DFT results

Crystal & Space group & System & Functional & Remark & Result \\
\hline
GdB12 & Fm-3m & -1% uniaxial strain along [110] & MACE-MPA-0 (machine-learned potential) & - & E(ε) − E(0) 0.917 meV atom⁻¹; σ (uniaxial, tension positive) -3.596 GPa \\
tetragonal Al12MoTaTi2 & P4/mmm & +3% shear strain between [110] and [001] & PET-MAD-S 1.6 (machine-learned potential) & - & E(ε) − E(0) 4.393 meV atom⁻¹; shear stress 3.045 GPa \\
hexagonal VCrS4 & P-6m2 & +0.75% biaxial strain in the (0001) plane & LDA & doubtful & E(ε) − E(0) 1.451 meV atom⁻¹; average in-plane stress (tensile positive) 1.984 GPa \\
rhombohedral ordered KCl0.5Br0.5 & R-3m & -0.5% biaxial strain in the (0001) plane & r2SCAN+D3(BJ) & - & E(ε) − E(0) 0.184 meV atom⁻¹; average in-plane stress (tensile positive) -0.123 GPa \\